Calculations on Na2AgNbO4 (I-42m) with DFT (PBEsol) yield an electron effective mass of 0.64 m_0. Calculations on Sr2AlBiO6 (I4/m) with AK13 yield an electron effective mass of 0.42 m_0. With WC, we obtain for HgZn3TeS3 (Cm) an electron effective mass of 0.11 m_0. Calculations on Cs2TaSBr5 (I4mm) with rev-vdW-DF2 yield an electron effective mass of 1.31 m_0. Calculations on BaLuO6Br (P312) with WC yield an electron effective mass of 0.59 m_0. With DFT (PBEsol), we obtain for ordered CaS0.2Se0.8 (Immm) (remark: doubtful) an electron effective mass of 0.38 m_0. With DFT (PBEsol), we obtain for Li2HfBr6 (R-3) an electron effective mass of 1.94 m_0. With HSE06 hybrid DFT, we obtain for K2CoO2F (P-3m1) an electron effective mass of 2.43 m_0. With DFT (PBEsol), we obtain for Mg2Hg2Zn3Te7 (R3m) an electron effective mass of 0.05 m_0. Calculations on SrCd2PbTeSe3 (Pm) with vdW-DF3-opt1 yield an electron effective mass of 0.30 m_0. Calculations on PbSi4C5 (I-4) with DFT (PBEsol) yield an electron effective mass of 0.34 m_0. Calculations on NaAgGa2S4 (I-42m) with r2SCAN meta-GGA yield an electron effective mass of 0.23 m_0. With HLE17, we obtain for ordered Mg0.5Zn0.5Se (Pmma) an electron effective mass of 0.17 m_0. Calculations on Nb2MoO8 (Cmm2) with r2SCAN meta-GGA yield an electron effective mass of 1.53 m_0. Calculations on BaSr2CoSi2O8 (P-3m1) with r2SCAN+rVV10 (remark: doubtful) yield an electron effective mass of 2.63 m_0. With DFT (PBEsol), we obtain for Pb5HgS6 (P-3m1) an electron effective mass of 0.16 m_0. Calculations on HfSn2SSe5 (P3m1) with rVV10 yield an electron effective mass of 0.42 m_0. With HSE06 hybrid DFT, we obtain for InAl3SbAs3 (P3m1) an electron effective mass of 0.12 m_0. Calculations on Li3SO4F (P-43m) with MS-B86bl yield an electron effective mass of 0.66 m_0. Calculations on CuAgHgI4 (I-4) with r2SCAN+D3(BJ) yield an electron effective mass of 0.26 m_0. Calculations on PbNbNO2 (I4cm) with HISS (remark: doubtful) yield an electron effective mass of 0.70 m_0. With r2SCAN meta-GGA, we obtain for Lu2C3N6 (C2/m) an electron effective mass of 0.76 m_0. Calculations on Ga4P2AsSb (P-4m2) with r2SCAN meta-GGA yield an electron effective mass of 0.09 m_0. Calculations on MgZrIrGa (F-43m) with DFT (PBEsol) yield an electron effective mass of 1.44 m_0. With DFT (PBEsol), we obtain for ZnAl2SnN4 (I-4) an electron effective mass of 0.20 m_0. Calculations on BaInAs (P3m1) with AK13 yield an electron effective mass of 0.39 m_0. With DFT-LDA, we obtain for Li4NCl (R-3m) (+1% (0001) biaxial strain) an electron effective mass of 0.42 m_0. Calculations on CuIrS2 (P21/m) with r2SCAN meta-GGA (remark: doubtful) yield an electron effective mass of 0.37 m_0. With r2SCAN meta-GGA, we obtain for BeZnS2 (I-42d) an electron effective mass of 0.39 m_0. With AM05, we obtain for Sn3Ge3SeSTe4 (Cm) (remark: doubtful: the gap is so narrow that the bands may be inverted) an electron effective mass of 0.18 m_0. Calculations on Ir2As2TeSe (P2_1) with TPSS yield an electron effective mass of 0.82 m_0. With r2SCAN meta-GGA, we obtain for ZnGa2STe3 (P1) an electron effective mass of 0.22 m_0.